Computed values

| compound | symmetry | case | theory | remark | result |
|---|---|---|---|---|---|
| Y$_{6}$In$_{2}$C | Fm-3m, No. 225 | - | r2SCAN+D3(BJ)-ATM+SOC | - | DOS near E$_{F}$ (about ±0.2 eV) 0.749 states/eV per atom |
| Y$_{5}$CuGa$_{4}$ | P4/mmm, No. 123 | - | LDA | - | DOS near E$_{F}$ (about ±0.2 eV) 0.664 states/eV per atom |
| SrPd$_{5}$Bi$_{2}$(001) | Immm, No. 71 | 5.7 Å film | r²SCAN | - | DOS near E$_{F}$ (about ±0.2 eV) 0.806 states/eV per atom |
| Ta5W | P4/mmm | (110) surface, 9.2 Å film | HSE06 | doubtful | DOS near E$_{F}$ (about ±0.2 eV) 0.621 states/eV per atom |
| Pt$_{5}$Pd$_{3}$(110) | P4/mmm, No. 123 | 3.9 Å film | r2SCAN+rVV10 | doubtful | DOS near E$_{F}$ (about ±0.2 eV) 1.714 states/eV per atom |
| Mg4AlSn | P4/mmm | (101) surface, 7.7 Å film | HSE06 | - | DOS near E$_{F}$ (about ±0.2 eV) 0.173 states/eV per atom |
| Sc4PtNi2Au | R-3m | (10-10) surface, 3.9 Å film | PBEsol | - | DOS near E$_{F}$ (about ±0.2 eV) 0.894 states/eV per atom |
| Y4ScCu5 | P4/mmm | (110) surface, 9.6 Å film | LDA | - | DOS near E$_{F}$ (about ±0.2 eV) 0.917 states/eV per atom |
| MnFe$_{2}$Co$_{3}$(010) | Cmmm, No. 65 | 12.0 Å film | HSE06 | - | DOS near E$_{F}$ (about ±0.2 eV) 0.322 states/eV per atom; electron spin polarization in an energy window around E$_{F}$ -10.73 %; maximum site-projected spin moment 4.189 μB |
| Co$_{2}$Ni$_{3}$Al$_{2}$ | C2/m, No. 12 | - | r²SCAN | - | DOS near E$_{F}$ (about ±0.2 eV) 0.640 states/eV per atom; electron spin polarization in an energy window around E$_{F}$ -44.48 %; maximum site-projected spin moment 1.750 μB |
| LaTa2Fe3 | P4/mmm | (110) surface, 4.3 Å film | r²SCAN | - | DOS near E$_{F}$ (about ±0.2 eV) 0.825 states/eV per atom; electron spin polarization in an energy window around E$_{F}$ -23.81 %; maximum site-projected spin moment 2.396 μB |
| Zr$_{4}$N$_{3}$ | I4/mmm, No. 139 | - | r2SCAN+D3(BJ) | - | DOS near E$_{F}$ (about ±0.2 eV) 0.466 states/eV per atom |
| Sr$_{3}$Ni$_{3}$Ga$_{4}$(11-20) | R3m, No. 160 | 20.5 Å film | r2SCAN+rVV10 | - | DOS near E$_{F}$ (about ±0.2 eV) 0.519 states/eV per atom |
| CoPt$_{2}$Ni | P4/mmm, No. 123 | - | r²SCAN | - | DOS near E$_{F}$ (about ±0.2 eV) 0.973 states/eV per atom; avg. Fermi velocity v$_{F}$ 3.975 10⁵ m/s; electron spin polarization in an energy window around E$_{F}$ -65.80 %; maximum site-projected spin moment 2.163 μB |
| Sn$_{2}$SiGe$_{2}$(010) | C2/m, No. 12 | 3.8 Å film | WC | doubtful | DOS near E$_{F}$ (about ±0.2 eV) 0.581 states/eV per atom |
| HfZr$_{2}$CN$_{2}$(110) | I4/mmm, No. 139 | 6.9 Å film | MS-B86bl | - | DOS near E$_{F}$ (about ±0.2 eV) 0.215 states/eV per atom |
| Ir4Rh4Ni | - | (110) film, about 11 Å thick (on the ordered crystal's own axes), with Zn for the outermost Ir | PBEsol | - | DOS near E$_{F}$ (about ±0.2 eV) 1.312 states/eV per atom |
| YAu$_{3}$Ga$_{2}$(100) | C2/m, No. 12 | 7.6 Å film | r²SCAN | - | DOS near E$_{F}$ (about ±0.2 eV) 0.498 states/eV per atom |
| ZrTiAs | - | film with its surfaces parallel to the (100) planes, about 8 Å thick, with Ta for the outermost Ti | PBEsol | - | DOS near E$_{F}$ (about ±0.2 eV) 0.873 states/eV per atom |
| V3Mo2Ru | Cmmm | (010) surface, 6.4 Å film | PBEsol | - | DOS near E$_{F}$ (about ±0.2 eV) 1.071 states/eV per atom |
| InAu$_{2}$Sb(11-20) | R-3m, No. 166 | 8.3 Å film | r²SCAN | - | DOS near E$_{F}$ (about ±0.2 eV) 0.418 states/eV per atom |
| zircon-type YCrO$_{4}$(110) | - | 10.0 Å film | r²SCAN | - | DOS near E$_{F}$ (about ±0.2 eV) 0.411 states/eV per atom; electron spin polarization in an energy window around E$_{F}$ 100 %; maximum site-projected spin moment 1.423 μB |
| Sc$_{3}$Zr$_{2}$Co$_{2}$(001) | C2/m, No. 12 | 14.9 Å film | PBEsol | - | DOS near E$_{F}$ (about ±0.2 eV) 1.314 states/eV per atom |
| HfTi3As2P2 | P3m1 | (11-20) surface, 3.6 Å film | HSE06 | - | DOS near E$_{F}$ (about ±0.2 eV) 0.330 states/eV per atom |
| Co$_{2}$AgAl | P-6m2, No. 187 | - | r²SCAN | - | DOS near E$_{F}$ (about ±0.2 eV) 0.529 states/eV per atom; avg. Fermi velocity v$_{F}$ 3.609 10⁵ m/s; electron spin polarization in an energy window around E$_{F}$ -29.64 %; maximum site-projected spin moment 1.628 μB |
| VIr$_{5}$ | Cmmm, No. 65 | - | HSE12+SOC | - | DOS near E$_{F}$ (about ±0.2 eV) 0.384 states/eV per atom |
| MgTi$_{2}$Ir$_{2}$ | - | film with its surfaces parallel to the (101) planes, about 11 Å thick (on the ordered crystal's own axes), with Rh for the outermost Ir | HSE03 | - | DOS near E$_{F}$ (about ±0.2 eV) 0.558 states/eV per atom |
| Ti$_{3}$RuZn$_{2}$ | - | film with its surfaces parallel to the (101) planes, about 9 Å thick ({310} on the underlying cubic axes), with Hf for the outermost Ti | PBEsol | - | DOS near E$_{F}$ (about ±0.2 eV) 0.840 states/eV per atom; electron spin polarization in an energy window around E$_{F}$ 0.29 %; maximum site-projected spin moment 0.419 μB |
| Co$_{2}$AgAl$_{4}$ | R3m, No. 160 | - | r²SCAN | - | DOS near E$_{F}$ (about ±0.2 eV) 0.413 states/eV per atom; electron spin polarization in an energy window around E$_{F}$ -21.79 %; maximum site-projected spin moment 1.558 μB |
| Pt$_{2}$Cu(001) | Pnma, No. 62 | 8.1 Å film | HISS+SOC | - | DOS near E$_{F}$ (about ±0.2 eV) 0.530 states/eV per atom |
| Ti$_{2}$RhN(11-20) | R-3m, No. 166 | 8.7 Å film | r²SCAN | - | DOS near E$_{F}$ (about ±0.2 eV) 0.807 states/eV per atom |
| Y$_{5}$ScCu$_{4}$ | P4/mmm, No. 123 | - | HISS | - | DOS near E$_{F}$ (about ±0.2 eV) 0.646 states/eV per atom |